First-principles data

Formula  Case  Method  Remark  Energy relative to the bulk rutile (P42/mnm) phase without strain [meV per cation]  Energy of the equally strained crystal that it was cut from relative to the bulk rutile (P42/mnm) phase without strain [meV per cation]
free-standing rutile (P42/mnm) TiO$_2$(110) slab with 4 cation layers  biaxial strain ε = +2%, bare surfaces  r²SCAN+rVV10  not checked against measurements; these methods wrongly put other TiO2 phases below rutile  310.2  48.1